Task: estimate the ωB97M-V//ωB97X-D3(BJ) result for gaseous Mo(PhEt)(CO)2⁺ (doublet, cation of: dicarbonyl(ethylbenzene)molybdenum).
Answer: change in electronic energy from doublet to quartet 0.32 eV

Task: estimate the r2SCAN-D4//ωB97X-D3(BJ) result for the loss of PH3 from SbCl3(PH3) to give SbCl3 in the gas phase (remark: not checked against measurements).
Answer: D_0 0.16 eV

Task: estimate the r2SCAN+rVV10 on rev-vdW-DF2 geometries result for an ordered monolayer of the carboxylic acid C13H26O2 (R-COOH → RCOO* + ½ H2, R = dodecyl) on clean TiN(100) surface (coverage 4.48 molecules nm⁻², 2 per surface cell) (remark: not checked against measurements).
Answer: SAM formation energy per molecule vs the unfunctionalized surface and gas-phase precursor (negative if exothermic) -3.50 eV and Φ_bare 2.78 eV

Q: What does HSE06 hybrid DFT give for a zirconium–oxygen divacancy (V_Zr–V_O) in monoclinic ZrO2 in P21/c (charge -3, spin 1/2, on the O site with 3 Zr at a mean 2.09 Å, about C1 symmetry, nucleus: Zr with 6 O at 2.04 to 2.26 Å, with the most spin) (remark: not checked against measurements)?
A: The quadrupolar coupling constant of ⁹¹Zr is -48.7 MHz and the electric field gradient asymmetry parameter is 0.58.

Task: estimate the HSE06 on r2SCAN geometries result for an O atom (bonded to 2 In and 1 Ga at 1.83 to 2.21 Å) in amorphous In-Ga-Zn oxide (In:Ga:Zn = 2:2:1) (defect-free, quenched sample 2) (remark: such values missed their lab check; a learned potential made the glass).
Answer: ¹⁷O quadrupolar coupling constant C_Q 5.55 MHz

Q: What does optB88-vdW//rev-vdW-DF2 give for the reaction Co(iPr-amd)* → Co(CH3CH(CH2)NC(CH3)NCH(CH3)CH3)* + H* on Co/Si-terminated CoSi(100) (iPr-amd: N,N'-diisopropylacetamidinate) (remark: this method puts whole depositions too far uphill)?
A: The reaction energy for separately adsorbed reactants and products is 0.10 eV.

Q: What does r2SCAN meta-GGA give for the bcc Mo(110) / 45.2 O atoms per nm² / fcc Cu(111) junction (listed from the bottom up, matched at 11:14 surface cells, strained by up to 1.7%, each crystal's close-packed rows turned from the last one's by 4°) (remark: an idealized interface; a lower structure may exist)?
A: The net Bader charge of the O normalized to interface area is -48.7 e/nm².

Task: estimate the PBE0-D3(BJ)//ωB97X-D3(BJ) result for gaseous PF3 (name: phosphorus trifluoride) (remark: not checked against measurements).
Answer: IP_ad 11.18 eV

Q: What does r2SCAN+rVV10 give for the band of the wag of H bonded to two Ga (mixed with the bend of GaH bonded to three N; one mode per cell) at the reacting site after the step H2(g) → H* + H* (at an adatom and the nearest rest atom (bare Ga and bare Ga)) on clean GaN(0001)-2×2 with Ga adatoms (computational cell 1.0 nm² in area) (remark: the product may have lower forms; less sure, as it couples to atoms that were held)?
A: The harmonic normal-mode frequency is 607 cm⁻¹ and the harmonic frequency with H replaced by D is 430 cm⁻¹.

Task: estimate the RPBE result for Al vacancy in Al3Ni in Pnma (remark: the same calculation in r2SCAN missed its lab check on diffusion in compounds).
Answer: effective formation energy at 300 °C and exact stoichiometry 1.35 eV

Task: estimate the LAK on r2SCAN geometries result for a Zn atom (bonded to 4 O; 2.03 Å from the defect) at an O vacancy (charge +2; the missing O was bonded to 1 In, 1 Ga and 1 Zn; nearest metals Zn at 2.0 Å, In at 2.3 Å, Ga at 2.5 Å, Zn at 3.1 Å and In at 3.3 Å) in a-InGaZnO4 cooled at a rate of 270 × 10¹² K/s (remark: such values missed their lab check; a learned potential made the glass).
Answer: zinc-67 quadrupolar coupling C_Q 47.2 MHz

Q: What does HSE06 hybrid DFT give for an N atom (bonded to 3 Si at 1.69 to 1.71 Å; 1.2 Å into the amorphous Si3N4 from the interface) in a stack of amorphous Al2O3 on amorphous Si3N4 (remark: one small model of the interface)?
A: The IAO-derived net atomic charge q(N) in the ground state is -1.12 e.

Task: estimate the r2SCAN+rVV10 result for the reaction Ge (adatom) + Ga (top layer) → Ge (top layer) + Ga (adatom) (an adatom's exchange into the top layer) on clean GaN(10-10) surface (slab model with a 1.32 nm² lateral cell) (remark: not checked against measurements).
Answer: activation barrier 1.22 eV and E_a,rev 1.70 eV

Task: estimate the r2SCAN+rVV10 result for a tetragonal P4mm BaTiO3(001) ferroelectric capacitor with Pt(001) electrodes under short-circuit boundary conditions (9 cation planes thick, ending in BaO, fcc Pt strained to fit the film, abrupt single-domain model) (remark: not checked against measurements; the film is so thin that its interfaces distort its middle).
Answer: out-of-plane electric field E_film (negative if opposed to the polarization P) 1.6 MV/cm

Q: What does r2SCAN meta-GGA give for the Σ9 (114)[1-10] symmetric tilt grain boundary in rock-salt ZrN (remark: not checked against measurements)?
A: The work of separation of the interface is 2.00 J/m^2.

Q: What does r2SCAN-D4/SMD//B3LYP-D4 give for aqueous-phase Si-C bond scission by acidic hydrolysis (H3O⁺) in the SiF3-CH2SiH3 cluster model of SiC or SiCO (3 additional explicit water molecules, 1 M etchant, associative pathway, not the lowest path found) (remark: this method missed its lab check; probably too high, as the hydronium must stay beside the bond)?
A: The largest free energy barrier at 25 °C measured from the reactants or any preceding minimum is 166.6 kJ mol⁻¹.